Calculated properties

Task: estimate the harmonic transition-state theory on optB88-vdW//rev-vdW-DF2 result for the reaction Al(C2H5)3* → Al(C2H5)2* + C2H5* on Al/Co-terminated CoAl(110) precovered with 17.6 Co per nm² (0.91 nm² cell) (remark: the same calculation in rev-vdW-DF2 missed its lab check on clean surfaces' barriers; the barrier may be far too high, as the path may not begin at the reactant's lowest pose; the barrier may be far too high, as the top wasn't joined to the reactant; the barrier may be too low, as DFT didn't follow the whole path; no saddle, as the path falls straight to the products; may be too fast, as any rise to the separated fragments isn't counted).
Answer: log10 of the fraction of gas-phase collisions with the surface that lead to reaction at 300 °C 0.0

Q: What does DD-PBE0 on HSE06 geometries give for a Co substitutional on Al in alpha-Al2O3 (charge -1, spin 3/2, about C3 symmetry, nucleus: Co with 6 O at 1.97 to 2.14 Å, part of the defect and with the most spin) (remark: transition-metal guests' couplings missed their lab check; the orbital term is left out, and may be large)?
A: The A_iso(⁵⁹Co) is -169 MHz and the axial part (A_∥ − A_iso)/2 of the ⁵⁹Co hyperfine coupling is 23.2 MHz.

Task: estimate the result of a mean-field microkinetic model on rev-vdW-DF2 (worse than guessing on published processes) for thermal ALD of Ni2Al3 on Al-terminated Ni2Al3(10-11) from Ni(dmap)2, then Al(C2H5)3 (doses: 10 Pa for 2 s then 100 Pa for 10 s, with 5 s purges, dmap: 1-dimethylamino-2-propoxide) (remark: this model missed its lab check; growth from the precursor alone may be false; the precursor already loosens a ligand as it lands; the model has no sink for the precursor's carbon, so any that stays limits growth; saturation is unsure, as dense layers rebuild the surface; growth, off the film's composition, with solid Al2O3 favoured; the amount may depend on the film's assumed reach; the co-reactant alone keeps depositing its own metal).
Answer: net GPC (Al, 400 °C) 2.6 atoms/nm² and net GPC (Ni, 400 °C) 2.7 atoms/nm²

Q: What does r2SCAN meta-GGA give for Ni–Si vacancy pair in NiSi (Pnma) (remark: this method missed its lab check on diffusion in compounds; the path runs obliquely to this direction)?
A: The a-axis diffusion barrier is 1.00 eV and the diffusion activation energy Q along the a axis, defect formation plus migration, stoichiometric composition at 300 °C is 3.38 eV.

Task: estimate the LAK on r²SCAN geometries result for a Zn atom (bonded to 4 O; 3.97 Å from the defect) at interstitial H (charge -1; as H on metal; nearest metals In at 1.7 Å, Ga at 2.4 Å, Ga at 2.9 Å, In at 2.9 Å and In at 3.2 Å) in amorphous In-Ga-Zn oxide (In:Ga:Zn = 3:1:1) (remark: such values missed their lab check; a learned potential made the glass; usually not the lowest form at this charge; the sign means little, as η is near 1).
Answer: ⁶⁷Zn quadrupole coupling constant (C_Q) 15.4 MHz

Q: What does r²SCAN ΔSCF on r²SCAN+rVV10 geometries give for a Sn atom (in C4H12N2Sn; bonded to 2 N, and to 2 O of the surface) of the adsorbed product of the step O-H* + O-Sn(NMe2)3* → (O)2Sn(NMe2)2* + HNMe2 (earlier: Sn(NMe2)4 binds at O-H and loses NMe2 as HNMe2) on HfO2(-111) (monoclinic, hydroxylated, 2.3 terminal OH nm⁻² + 2.3 bridging OH nm⁻²) (surface concentration Γ = 0.76 nm⁻²) (remark: not checked against measurements; the product may have lower forms)?
A: The Sn 3d5/2 CLS relative to Sn with 4 N neighbors in gaseous Sn(N(CH3)2)4 is 0.37 eV, the initial-state part of the Sn 3d5/2 shift (relative to Sn bonded to 4 N in gaseous Sn(NMe2)4) is 1.32 eV and the final-state (screening) part of the Sn 3d5/2 shift (relative to Sn bonded to 4 N in gaseous Sn(NMe2)4) is -0.95 eV.

Q: What does PBEsol ΔSCF on HSE06 geometries give for an Al atom (bonded to 4 O at 1.74 to 1.83 Å; 2.7 Å from the defect's centre; 2.7 Å into the amorphous Al2O3 from the interface) at an O vacancy with added 2 H (charge +4; 0.4 Å into the amorphous Al2O3 from the interface) in a stack of amorphous Al2O3 on amorphous InGa3Zn2O8 (remark: atoms' shifts narrowly missed their lab check; one small model of the interface; includes a wider rearrangement of the stack; an unsure alignment; the passivant doesn't stay bonded at the defect; the frozen core made Al's shifts 12% off in test molecules)?
A: The Al 2p XPS peak shift toward higher binding energy from the average position inside the amorphous Al2O3 before the defect is introduced is 1.32 eV, the Al 2p binding energy shift due to initial-state effects, relative to the line averaged over the interior of the amorphous Al2O3 before the defect is introduced is 1.29 eV and the screening contribution to the Al 2p binding-energy shift with respect to the average inside the a-Al2O3 without the defect is 0.03 eV.

Task: estimate the HSE06 on r²SCAN geometries result for an O atom (bonded to 2 In and 2 Zn; 1.84 Å from the defect) at an O vacancy holding two H (charge +2; as one H on metal and a hydroxyl; the missing O was bonded to 2 In and 1 Zn; nearest metals Zn at 1.8 Å, In at 2.2 Å, In at 2.5 Å, In at 3.4 Å and In at 3.4 Å) in a-In-Zn-O (cation ratio In:Zn = 5:1) (remark: such values missed their lab check; a learned potential made the glass).
Answer: ¹⁷O C_Q 3.37 MHz

Task: estimate the PBEsol ΔSCF on r²SCAN+rVV10 geometries result for a C atom (in C6H17HfN2O; bonded to 2 H, N and C; C-N 1.49 Å, C-C 1.52 Å) of the adsorbed product of the step O-Hf(NEtMe)3* + H2O → O-Hf(NEtMe)2(OH)* + HNEtMe (earlier: Hf(NEtMe)4 binds at O-H and loses NEtMe as HNEtMe) on amorphous InGaZnO4 with 6.9 OH per nm² (coverage 0.86 per nm²) (remark: not checked against measurements; one small patch, and a learned potential made the glass; the surface is metastable, as it has a lower form; the product may have lower forms).
Answer: C 1s binding energy shift relative to C bonded to 2 H, N and C in gas-phase Hf(NEtMe)4 -0.68 eV

Task: estimate the r2SCAN meta-GGA result for a Zn atom (bonded to 5 O at 1.92 to 2.50 Å) in a-Ga-Zn-O (cation ratio Ga:Zn = 1:5) (pristine, quenched model 7) (remark: such values missed their lab check; a learned potential made the glass).
Answer: ⁶⁷Zn quadrupole coupling constant (C_Q) 21.7 MHz and η (EFG) 0.68

Q: What does r²SCAN+rVV10//rev-vdW-DF2 give for the dissociation of adsorbed SiF3CH3 into adsorbed CH3 and SiF3 on Si-terminated ZrSi2(021) (lattice parameters c < a < b) (remark: the same calculation in rev-vdW-DF2 missed its lab check)?
A: The E_a from the adsorbed reactant is 1.45 eV and the saddle-point energy with respect to the gaseous reactant is 1.13 eV.

Task: estimate the r2SCAN meta-GGA result for an O atom (bonded to 1 In and 2 Ga; 3.78 Å from the defect) at an O vacancy (charge +2; the missing O was bonded to 3 Ga; nearest metals Ga at 2.4 Å, Ga at 2.8 Å, Ga at 2.9 Å, Ga at 3.2 Å and Ga at 3.3 Å) in amorphous In-Ga-Zn oxide (In:Ga:Zn = 1:4:1) (remark: such values missed their lab check; a learned potential made the glass; includes a lasting rearrangement of the glass).
Answer: ¹⁷O C_Q 4.30 MHz and η (EFG) 0.70

Q: What does r2SCAN meta-GGA give for a Zn atom (bonded to 4 O; 3.33 Å from the defect) at an O vacancy holding one H (charge -1; as H on metal; the missing O was bonded to 3 In and 1 Ga; nearest metals In at 2.0 Å, Ga at 2.1 Å, In at 2.2 Å, In at 2.2 Å and Zn at 3.3 Å) in amorphous In-Ga-Zn oxide (In:Ga:Zn = 3:1:2) (remark: such values missed their lab check; a learned potential made the glass; it may ionize in a larger cell; metals trap two of the electrons, and in HSE06 such forms are almost never as stable as charge +1)?
A: The ⁶⁷Zn quadrupole coupling constant (C_Q) is 15.4 MHz and the η (EFG) is 0.33.

Q: What does PBEsol on HSE06 geometries give for a complex of a Si substitutional on Al and a Ge substitutional on Al in AlN (charge +1, spin 1/2, about Cs symmetry, nucleus: Al with 4 N at 1.88 to 1.90 Å, 6.21 Å from the atom with the most spin, mean of 2 alike) (remark: this charge is never the stable one; rough, as it's sensitive to the k-mesh; the isotropic part lacks core polarization)?
A: The a_iso(²⁷Al) is 13.4 MHz and the ²⁷Al dipolar hyperfine coupling b (A_∥ = a_iso + 2b) is 0.17 MHz.

Task: estimate the ωB97X-D3(BJ) result for the transition state of the gas-phase oxidative addition TaHCp2 + CH3OH → TaH2(CH3O)Cp2 (on the singlet surface).
Answer: magnitude of the imaginary vibrational frequency 1375 cm-1 and total Hirshfeld charge of the reactant 1 fragment 0.13 e

Task: estimate the RPBE result for a single B adatom on the Re(0001) surface (remark: the same calculation in r2SCAN+rVV10 missed its lab check on barriers).
Answer: activation energy for adatom hopping along the easiest direction 0.473 eV

Task: estimate the HSE06-D3(BJ)//r²SCAN+rVV10 result for the ligand transfer Cl* + Ga(CH3)3 → CH3* + GaCl(CH3)2, which hands CH3 to a top Ni atom (originally bonded to 5 Cl) on (10-14)-oriented NiCl2 surface (cell area 1.44 nm²) (remark: r2SCAN+rVV10 missed its lab check on barriers; a higher saddle may lie on the way; a lower path may exist; its electronic state is in doubt; the product has a lower form; the saddle may be that of another motion).
Answer: effective activation energy E_a,eff (largest uphill climb from any state to a later one, desorption included) 2.24 eV

Task: estimate the rev-vdW-DF2 result for F adatom on Ru(0001) already carrying 3.9 O atoms/nm² (A = 1.02 nm²).
Answer: Bader charge on the adsorbate (net) -0.59 e, ΔΦ (after minus before adsorption) 0.37 eV and harmonic ν_max of the adsorbate 497 cm-1

Q: What does HSE06 hybrid DFT give for an interstitial Mo atom in GaAs (net magnetization 2 μB (q = +2), 1 μB (q = +1)) (remark: from an extrapolated curve; such barriers missed their lab check, and real ones can be far lower)?
A: The classical activation energy for electron capture at charge +2, from the CC diagram is 1.02 eV and the classical hole-capture energy barrier from the crossing of the configuration-coordinate curves, initial charge +1 is 0.08 eV.

Task: estimate the r²SCAN+rVV10 result for an isolated slab with 4 metal-atom layers built from bulk ferroelectric Pca21 Hf0.5Zr0.5O2 in the (101) orientation (polarization along c, alternating Hf and Zr planes, 1×2 supercell, 1 O²⁻ moved from the negative to the positive surface per 74 Å² cell) (remark: not checked against measurements; the bare film is only metastable; it may have no barrier to the lower form; only metastable).
Answer: energy of the modified slab minus that of the bare slab, per pair of charges added to the faces -0.605 eV and change in ionization potential relative to the bare film (from the bulk VBM, averaged over both surfaces) 0.54 eV

Task: estimate the r2SCAN meta-GGA result for C on O's site next to P on Si's site in α-quartz SiO2 (P3221) (in its lowest form at each charge) (remark: not checked against measurements).
Answer: defect relaxation volume for q = 0 1.3 Å³

Q: What does r²SCAN ΔSCF give for a Ga atom (neighbours O at 1.84, 1.88 and 1.95 Å; H at 1.54 Å; nearest metal Zn at 2.86 Å; 1.54 Å from the defect) at an O vacancy holding one H (charge -1; as H on metal; the missing O was bonded to 2 Ga and 1 Zn; nearest metals Ga at 1.7 Å, Zn at 1.9 Å, Ga at 2.5 Å, Zn at 3.2 Å and Ga at 3.3 Å) in amorphous indium gallium zinc oxide with an atomic ratio of In:Ga:Zn = 1:3:6 (remark: not checked against measurements; a learned potential made the glass; it may ionize in a larger cell; metals trap two of the electrons, and in HSE06 such forms are almost never as stable as charge +1; without the cell's charged background, about 0.2 eV higher per unit of positive charge)?
A: The Ga 2p core-level binding energy shift relative to the Ga average in the defect-free film is -0.02 eV.

Task: estimate the optB88-vdW//rev-vdW-DF2 result for Rh(CH2CHCH2)3* → Rh(CH2CHCH2)2(CH2CHCH)* + H* on Rh(100) (remark: this method puts whole depositions too far uphill; a bond is so stretched that an adsorbate may be little more than its pieces).
Answer: reaction energy relative to isolated adsorbed species, without coadsorbate interactions -0.44 eV

Q: What does r2SCAN meta-GGA give for a K substitutional on Ta in Ta4N3 (I4/mmm) (rocksalt superstructure with ordered vacancies, minimum over the inequivalent sites)?
A: The QTAIM atomic charge q(K) is 0.57 e, the K magnetic moment is 0 μ_B, the trace of the relaxation volume tensor is 6.9 Å³, the closest K-N contact is 2.36 Å and the closest K-Ta contact is 3.00 Å.

Task: estimate the ωB97M-V/SMD//B3LYP-D4 result for intermediate no. 3 in the aqueous H3PO4 reaction that cleaves the Si-N bond of Si(NH2)2(OH)-NHSiH3, a silicon-nitride cluster model (2 further explicit waters, etchant at 1 mol/L, associative path; at this point: adduct).
Answer: Wiberg bond order (WBO) of the silicon–nitrogen bond to the leaving group 0.47, IAO-derived charge of the silicon center 1.76 e and leaving N atom charge (IAO) -0.94 e

Task: estimate the rev-vdW-DF2 on r²SCAN+rVV10 geometries result for the reaction S-S + H2O → S-OH + H-S of one molecule with one S-S bond in GeS2 glass (representative 2.06 Å S–S bond, attacked S with 1 S + 1 Ge neighbours, leaving S with 1 S + 1 Ge at 102° to the bond) (remark: not checked against measurements; a learned potential made the glass).
Answer: energy of the unreacted molecule adjacent to the bond vs. the isolated molecule and guest-free glass -0.27 eV

Task: estimate the RPBE//rev-vdW-DF2 result for the elementary step Zn(C2H5)2* → Zn(C2H5)* + C2H5* on Mo(110) at an I precoverage of 5.3 nm⁻² (A = 1.12 nm²).
Answer: saddle-point energy with respect to the gaseous reactant 0.99 eV and E_TS(covered) − E_TS(clean), both relative to the gas phase 1.52 eV

Q: What does rev-vdW-DF2 give for the reaction Ni(tmeda)Cl2* → Ni(CH3N(CH2)CH2CH2N(CH3)CH3)Cl2* + H* on Al-terminated NiAl(100) (tmeda: tetramethylethylenediamine) (remark: the program warned about an electronic state; the barrier may be far too high, as the path may not begin at the reactant's lowest pose; it probably has a faster way to split)?
A: The carbon-hydrogen distance in the activated complex (bond being broken) is 2.18 Å, the magnitude of the TS imaginary frequency with the slab atoms held fixed is 150 cm-1, the Bader charge on the adsorbate in the transition state (net) is -2.51 e and the ΔZPE‡ (forward) is -0.20 eV.

Q: What does r²SCAN+rVV10 give for one N2 molecule in x = 1.5 composition of a-SiOₓ modeled by Si44O66 (at one cell's bottleneck, in a ring of 10 Si and 9 O atoms, centred 2.48 Å from the nearest atom of the undisturbed glass, closest contact N to O 2.71 Å, at the transition state) (remark: the glass is a bond-switching model)?
A: The ω_harm of the guest (highest mode, fixed host) is 2500 cm-1, the guest harm. vib. freq. (2nd highest, glass fixed) is 190 cm-1, the harmonic wavenumber ν̃ of the 3rd highest guest mode in a rigid glass matrix is 170 cm-1, the harmonic vibrational frequency of the guest's 4th highest mode with the glass atoms frozen is 150 cm-1 and the harmonic vibrational frequency of the guest's 5th highest mode with the glass atoms frozen is 130 cm-1.

Task: estimate the transition-state theory on RPBE with r²SCAN+rVV10's prefactor result for a single cobalt adatom on Al(111) whose surface layer is a quarter Ti (remark: not checked against measurements; the adatom is metastable, as it's lower once it enters or rearranges the surface; functionals disagree on its spin; the added element's arrangement is assumed).
Answer: per-path rate constant for hopping in the lowest-barrier direction at 25 °C 88000 s⁻¹, per-path rate constant for hopping in the lowest-barrier direction at 100 °C 2.7e+06 s⁻¹, per-path rate constant for hopping in the lowest-barrier direction at 250 °C 1.3e+08 s⁻¹ and per-path rate constant for hopping in the lowest-barrier direction at 400 °C 1.1e+09 s⁻¹

Task: estimate the r2SCAN meta-GGA result for Sb-doped layered hexagonal AlN (4.17% of cation sites, layers held flat) (relaxed lattice parameters and positions (zero stress), one Al46Sb2N48 SQS, no configurational averaging) (remark: not checked against measurements).
Answer: total energy difference with respect to the wurtzite phase 283.9 meV per formula unit

Task: estimate the r²SCAN with HSE06 band edges result for a vanadium substitutional on Cu in cuprite (Cu2O) (remark: spin-orbit coupling matters here, and is left out; less sure for a partly filled d or f shell; a charge may not be stable; this method missed its lab check).
Answer: (+/0) donor level above the valence band 1.33 eV, (+/0) donor level below the conduction band 0.70 eV, (0/-) acceptor level above the valence band 1.41 eV and (0/-) acceptor level below the conduction band 0.62 eV